orthorhombic LaInO₃ (space group No. 62), substitutional yttrium impurity at the lanthanum site (YLa), on 1 of 8 sublattice sites / r²SCAN+rVV10 / calculated widest gap in the density of states around EF: 3.496 eV / calculated ε(lowest unoccupied) − ε(highest occupied): 3.496 eV
Y₂ScGaN₄ (space group No. 12), neutral yttrium self-interstitial (Yᵢ), 32-site supercell / GGA-PBEsol / calculated widest gap in the density of states around EF: 0.819 eV / calculated ε(lowest unoccupied) − ε(highest occupied): 0.000 eV